Simulation summary

We ran r2SCAN on the rhombohedral Ba₃Ru₂O₉(0001) surface (R3̄m) (slab: large) and found that its meta-GGA (r2SCAN) adsorption energy for *H is -1.59 eV. When the (201) surface of Hf4C3O (Cmmm) is calculated with r2SCAN, the meta-GGA (r2SCAN) adsorption energy for *H is -0.22 eV, the meta-GGA (r2SCAN) adsorption energy for *N is -0.35 eV and the E_ads(H) − E_ads(N) (r2SCAN) is 0.13 eV. When the orthorhombic NdNiSi₂(131) surface (Cmcm) is calculated with r2SCAN, the meta-GGA (r2SCAN) adsorption energy for *H is -0.274 eV, the E_ads of CO (r2SCAN) is -1.92 eV and the atomic hydrogen adsorption energy minus CO adsorption energy from the r²SCAN meta-GGA is 1.65 eV. When the monoclinic AuSbTe(110) surface (C2/c) is calculated with r2SCAN, the meta-GGA (r2SCAN) adsorption energy for *H is 0.51 eV, the E_ads of OOH (r2SCAN) is 4.304 eV and the atomic hydrogen adsorption energy minus OOH adsorption energy from the r²SCAN meta-GGA is -3.79 eV. We ran r2SCAN on the tetragonal HfTaSe(001) surface (P4/nmm) and found that its meta-GGA (r2SCAN) adsorption energy for *H is 0.658 eV. We ran r2SCAN on the triclinic Fe₇Al₁₂(100) surface (P1̄) and found that its meta-GGA (r2SCAN) adsorption energy for *H is -0.72 eV, its E_ads of CH₃ (r2SCAN) is 0.22 eV and its atomic hydrogen adsorption energy minus CH₃ adsorption energy from the r²SCAN meta-GGA is -0.94 eV. When the tetragonal Ta₂B(001) surface (I4/mcm) is calculated with r2SCAN, the meta-GGA (r2SCAN) adsorption energy for *H is -1.19 eV, the E_ads of OH (r2SCAN) is -2.279 eV and the atomic hydrogen adsorption energy minus OH adsorption energy from the r²SCAN meta-GGA is 1.09 eV. When the θ-CuGa₂(101) surface is calculated with r2SCAN, the meta-GGA (r2SCAN) adsorption energy for *H is 0.189 eV, the E_ads of CO (r2SCAN) is -0.46 eV and the atomic hydrogen adsorption energy minus CO adsorption energy from the r²SCAN meta-GGA is 0.65 eV. When Zr5N2 (C2/c) is calculated with r2SCAN (remark: −1.36 eV and −1.11 eV on other faces), the meta-GGA (r2SCAN) adsorption energy for *H is -1.32 eV. We ran r2SCAN on the orthorhombic Zr₃AlO(130) surface (Cmcm) and found that its meta-GGA (r2SCAN) adsorption energy for *H is -1.38 eV. When the (010) surface of K3Au4 (Cmcm) is calculated with r2SCAN, the meta-GGA (r2SCAN) adsorption energy for *H is -0.10 eV, the E_ads of OOH (r2SCAN) is 2.547 eV and the atomic hydrogen adsorption energy minus OOH adsorption energy from the r²SCAN meta-GGA is -2.65 eV. We ran r2SCAN on the tetragonal Sr₄LaSe₅(110) surface (I4/mmm) (slab: large) and found that its meta-GGA (r2SCAN) adsorption energy for *H is -0.011 eV.